DFT results

Mg dopant on the interfacial In site of the TiN(001)/InP(001) contact, at a coverage of 0.72 × 10¹⁴ atoms cm⁻²
functional: r2SCAN meta-GGA
remark: a nearly equal site gives another shift; the reference site may not be converged; an idealized interface; this method failed its lab check on Si and Ge
energy of segregation to the interface from within InP: -0.47 eV